Task: estimate the r²SCAN+rVV10 result for tetragonal Ca$_{8}$As$_{5}$P [No. 82].
Answer: density of states at the Fermi level 0.75 per eV per atom

Task: estimate the r2SCAN result for tetragonal ZnPt$_{4}$La$_{2}$Si$_{3}$ [No. 115].
Answer: minimum platinum–silicon bond distance d$_{min}$ 2.42 Å, minimum platinum–zinc bond distance d$_{min}$ 2.52 Å and minimum lanthanum–platinum bond distance d$_{min}$ 3.25 Å